Computed values

Within DFT-r2SCAN, Sr2Cu2Au (C2/m, #12) is found to have a spectral extent of optical hyperbolicity of 0.00 eV and an interband ε2 averaged over 800–2500 nm of 31. KAuH3 (I4/mmm, #139) was studied in DFT-r2SCAN, where its VB1–VB2 splitting equals 1.21 eV.